Calculated properties

r2SCAN on HSE06 geometries predicts that the Si$_{Ga}$–Va$_{Ga}$ center in beta-gallium oxide (charge state -1, total spin 1/2, on two Ga sites coordinated by 4 and 4 O atoms at average distances of 1.84 and 1.84 Å respectively, approximate point group Cs) (remark: this charge is never the stable one) has a N↑ − N↓ summed over all Ga atoms of -0.02 electrons, a N↑ − N↓ summed over all O atoms of 1.02 electrons and a N↑ − N↓ summed over all Si atoms of 0.00 electrons. r2SCAN on HSE06 geometries gives a vacancy of Ga next to interstitial H in wurtzite GaN [P63mc] (charge 0, spin 1, about Cs symmetry) a N↑ − N↓ summed over all Ga atoms of -0.03 electrons, a N↑ − N↓ summed over all H atoms of 0.01 electrons and a N↑ − N↓ summed over all N atoms of 2.03 electrons. PBEsol on HSE06 geometries gives Se on O's site in InGaZnO4 [P2/m] (Ga and Zn ordered in rows, charge +1, spin 1/2, on the O site with 2 Ga and 2 Zn at a mean 2.03 Å, about Cs symmetry) (remark: this charge is never the stable one) a N↑ − N↓ summed over all Ga atoms of 0.00 electrons, a N↑ − N↓ summed over all In atoms of 0.00 electrons, a N↑ − N↓ summed over all O atoms of 0.47 electrons, a N↑ − N↓ summed over all Se atoms of 0.44 electrons and a N↑ − N↓ summed over all Zn atoms of 0.09 electrons.